V_O–S pair near the amorphous SiO2/1L MoS2 heterointerface, within non-crystalline SiO2, 1.8 Å from interface no. 1; HISS (remark: one site in one model; not checked against measurements); passivation reaction energy (negative if exothermic) exchanging atoms with orthorhombic S8 (Fermi level at mid-gap of monolayer MoS2) -2.72 eV; passivation reaction energy (negative if exothermic) from H2S, releasing H2 (Fermi level at mid-gap of monolayer MoS2) -2.22 eV
an O vacancy with added S near the interface of amorphous HfO2 on amorphous In2O3, 0.6 Å into the amorphous In2O3 from interface 1; HISS (remark: one site in one model; a lower state of another sort isn't counted; a lower structure may be missing; the passivant doesn't stay bonded at the defect; includes a wider rearrangement of the stack; not checked against measurements); passivation reaction energy (negative if exothermic) exchanging atoms with orthorhombic S8 (Fermi level at mid-gap of amorphous In2O3) -3.95 eV; passivation reaction energy (negative if exothermic) from H2S, releasing H2 (Fermi level at mid-gap of amorphous In2O3) -3.45 eV
an O vacancy with added S near the interface of amorphous HfO2 on amorphous InGaZn4O7, 0.2 Å into the amorphous HfO2 from interface 1; DFT (r2SCAN) (remark: one site in one model; the defect moves or rebonds away from this site; a lower structure may be missing; the passivant doesn't stay bonded at the defect; includes a wider rearrangement of the stack; an unsure charge correction; its depth differs with its charge; not checked against measurements); passivation reaction energy (negative if exothermic) exchanging atoms with orthorhombic S8 (Fermi level at mid-gap of amorphous InGaZn4O7) -1.07 eV; passivation reaction energy (negative if exothermic) from H2S, releasing H2 (Fermi level at mid-gap of amorphous InGaZn4O7) -0.79 eV
V_O–S complex near the a-SiO2/a-InGaZnO4 interface, within non-crystalline InGaZnO4, 3.3 Å from interface no. 1; hybrid DFT (HSE06) (remark: one site in one model; includes a wider rearrangement of the stack; a lower structure may be missing; the passivant doesn't stay bonded at the defect; an unsure charge correction; not checked against measurements); passivation reaction energy (negative if exothermic) exchanging atoms with orthorhombic S8 (Fermi level at mid-gap of amorphous InGaZnO4) -4.39 eV; passivation reaction energy (negative if exothermic) from H2S, releasing H2 (Fermi level at mid-gap of amorphous InGaZnO4) -3.97 eV